Simulation summary

r²SCAN run on AuSbS2 [P-1], neutral S vacancy (V_S) (2-fold site), 32-atom cell, from the pure elements (remark: doubtful: it includes the strain energy of another functional's geometry) finished: ΔE_f = 1.1 eV
r²SCAN run on SnAl5CaBa4 [P-6m2], neutral Ba vacancy (V_Ba) (14-fold site), 33-atom cell, from the pure elements finished: ΔE_f = 1.8 eV
GGA-PBEsol run on GaPt6Cr [P4/mmm], neutral Cr-on-Ga antisite (Cr_Ga), 32-atom cell, from the pure elements finished: ΔE_f = 0.9 eV
PET-OMat-S (machine-learned potential) run on Ba5SnS6 [C2/m], neutral Ba interstitial, 36-atom cell, from the pure elements finished: ΔE_f = 0.1 eV
GGA-PBEsol run on ordered In0.625Ga0.375P0.375As0.625 [Pmm2], neutral In vacancy (V_In) (next to 2 As and 2 P), 32-atom cell, from the pure elements finished: ΔE_f = 3.3 eV
r²SCAN run on ZnCu2O4 [R3m], neutral Cu vacancy (V_Cu) (6-fold site), 28-atom cell, from the pure elements finished: ΔE_f = 4.4 eV
HSE run on Al3AuNiPdHf3 [P3], neutral Hf-on-Al antisite (Hf_Al), 27-atom cell, from the pure elements (remark: doubtful: it includes the strain energy of another functional's geometry) finished: ΔE_f = 1.7 eV
PET-MAD-S 1.6 (machine-learned potential) run on Ir4Ta3ZrSi4 [Pm], neutral Ir vacancy (V_Ir) (site 3 of 4), 24-atom cell, from the pure elements finished: ΔE_f = 2.9 eV
r²SCAN run on Ba5Ge2Bi [I4/mcm], neutral Ge vacancy (V_Ge), 32-atom cell, from the pure elements finished: ΔE_f = 2.2 eV
HSE run on Zn2BiSbO6 [R-3], neutral Zn vacancy, 40-atom cell, from the pure elements (remark: doubtful: it includes the strain energy of another functional's geometry) finished: ΔE_f = 5.7 eV
r2SCAN+D3(BJ)-ATM run on ordered In0.75Ga0.25P0.5As0.5 [P-4m2], neutral As vacancy (V_As) (site 3 of 3), 32-atom cell, from the pure elements finished: ΔE_f = 2.7 eV
r²SCAN run on RhPd3Ge4 [Pm], neutral Rh-on-Ge antisite (site 1 of 4), 32-atom cell, from the pure elements finished: ΔE_f = 2.2 eV
r2SCAN+SOC run on InIrY2 [P4/mmm], neutral In vacancy (V_In), 32-atom cell, from the pure elements (remark: doubtful: it includes the strain energy of another functional's geometry) finished: ΔE_f = 1.5 eV
r²SCAN run on Pt2HfO6 [P-31m], neutral native Hf interstitial (Hf_i), 27-atom cell, from the pure elements (remark: doubtful) finished: ΔE_f = -2.7 eV
r2SCAN+D3(BJ) run on Pd2Ca3 [R-3], neutral B in an interstitial position (B_i), 30-atom cell, Pd-rich (remark: doubtful: it includes the strain energy of another functional's geometry) finished: ΔE_f = 1.2 eV
r²SCAN run on Pb6S2Se3Te [P-3m1], neutral Se vacancy (V_Se) (site 2 of 2), 36-atom cell, from the pure elements finished: ΔE_f = 2.6 eV